Nb<sub>6</sub>Mo<sub>2</sub>CN [Fm-3m, no. 225] was studied in DFT (r2SCAN), where its magnetization M equals 0.00 μ_B/atom.
Within DFT-PBEsol, samarium monosulfide [Fm-3m, no. 225] (remark: 4f moments left out) is found to have a magnetization M of 0.00 μ_B/atom.
Within DFT-PBEsol, Ta<sub>2</sub>PtSn<sub>3</sub> [Pmma, no. 51] is found to have a magnetization M of 0.00 μ_B/atom.
Within DFT (r2SCAN), TiFe<sub>2</sub>ZnC<sub>2</sub> [P6<sub>3</sub>/mmc, no. 194] is found to have a magnetization M of 0.00 μ_B/atom.
Within r2SCAN+U, NiPd<sub>2</sub>O<sub>3</sub> [C2/c, no. 15] is found to have a magnetization M of 0.00 μ_B/atom.
ZrTiS6 [Pm] was studied in r2SCAN+rVV10, where its magnetization M equals 0.00 μ_B/atom.
Within r2SCAN+U, NaMnVF7 [Cc] (remark: the magnetic order is undecided) is found to have a magnetization M of 0.00 μ_B/atom.
Within r2SCAN+rVV10, BeGeAs2 [I-42d] is found to have a magnetization M of 0.00 μ_B/atom.
Within r2SCAN+rVV10, BiMoO<sub>4</sub> [Cmcm, no. 63] is found to have a magnetization M of 0.00 μ_B/atom.
Within r2SCAN+rVV10, Y2Be2[B2O6(OH)](OH)3 [P21] is found to have a magnetization M of 0.00 μ_B/atom.
NbAl<sub>12</sub> [Im-3, no. 204] was studied in DFT (r2SCAN), where its magnetization M equals 0.00 μ_B/atom.
iron orthosilicate [I-42d, no. 122] was studied in r2SCAN+U, where its magnetization M equals 0.00 μ_B/atom.
Within r2SCAN+rVV10, Pt<sub>2</sub>TiSiS<sub>6</sub> [P2/m, no. 10] is found to have a magnetization M of 0.00 μ_B/atom.
Within DFT (r2SCAN), BaTa<sub>3</sub>Zn<sub>5</sub> [P-3m1, no. 164] (remark: the magnetic order is undecided) is found to have a magnetization M of 0.03 μ_B/atom.
Within DFT (r2SCAN), K2LiTa3O9 [Pbam] is found to have a magnetization M of 0.00 μ_B/atom.
Within DFT (r2SCAN), LaAlSi<sub>2</sub> [P-6m2, no. 187] is found to have a magnetization M of 0.00 μ_B/atom.
Mo<sub>5</sub>NiP<sub>2</sub> [Fmmm, no. 69] was studied in r2SCAN+rVV10, where its magnetization M equals 0.00 μ_B/atom.
Within DFT (r2SCAN), Mg<sub>3</sub>ScN<sub>3</sub> [I4<sub>1</sub>32, no. 214] is found to have a magnetization M of 0.00 μ_B/atom.
Within r2SCAN+rVV10, SnTeO4 [I4/mcm] is found to have a magnetization M of 0.00 μ_B/atom.
GaCrGeS<sub>5</sub> [P-1, no. 2] was studied in r2SCAN+rVV10 (remark: the magnetic order is undecided), where its magnetization M equals 0.38 μ_B/atom.
Cu<sub>11</sub>V<sub>6</sub>O<sub>26</sub> [P-1, no. 2] was studied in r2SCAN+U, where its magnetization M equals 0.00 μ_B/atom.
Within DFT (r2SCAN), HfTaCrMn<sub>2</sub>SiH<sub>3</sub> [Cm, no. 8] is found to have a magnetization M of 0.00 μ_B/atom.
Within r2SCAN+rVV10, NiSi<sub>2</sub>Sb [P2<sub>1</sub>/m, no. 11] is found to have a magnetization M of 0.00 μ_B/atom.
Fe<sub>5</sub>Co<sub>3</sub>Al<sub>20</sub> [Amm2, no. 38] was studied in DFT (r2SCAN), where its magnetization M equals 0.08 μ_B/atom.
Within DFT (r2SCAN), Fe<sub>6</sub>Ge<sub>2</sub>Si [P-62m, no. 189] is found to have a magnetization M of 1.46 μ_B/atom.
Within DFT (r2SCAN), ThGaSi [Imma, no. 74] is found to have a magnetization M of 0.00 μ_B/atom.
TaRh<sub>3</sub>Si [P6<sub>3</sub>/mmc, no. 194] was studied in DFT (r2SCAN), where its magnetization M equals 0.00 μ_B/atom.
Within DFT (r2SCAN), Ag<sub>3</sub>InHfO<sub>5</sub> [C2/m, no. 12] is found to have a magnetization M of 0.00 μ_B/atom.
Within DFT (r2SCAN), BaLa<sub>2</sub>Se<sub>4</sub> [I-42d, no. 122] is found to have a magnetization M of 0.00 μ_B/atom.
MgFeCuAs<sub>2</sub> [P3m1, no. 156] was studied in DFT (r2SCAN), where its magnetization M equals 0.00 μ_B/atom.
ScTi4Al15 [I4/m] was studied in DFT (r2SCAN), where its magnetization M equals 0.00 μ_B/atom.
AlTi<sub>2</sub>N<sub>3</sub> [P4/mmm, no. 123] was studied in DFT (r2SCAN), where its magnetization M equals 0.00 μ_B/atom.